First-principles data

crystal; space group; theory; remark; magnetic moment [μB/atom]
PtCdBi; F4̄3m, no. 216; r²SCAN; -; 0.00
strontium copper tellurate (Sr₂CuTeO₆); I4/m, no. 87; r²SCAN; the magnetic order is undecided; 0.10